Calculated properties

- a parallel bilayer of GaS in AbbA BccB stacking, at -4% biaxial strain, sites lettered from the bottom, anions in capitals: HSE06 on r²SCAN+rVV10 geometries (remark: not checked against measurements) ⟨φ⟩_top − ⟨φ⟩_bottom (layer averages of the electrostatic potential at the atoms) -9.9 mV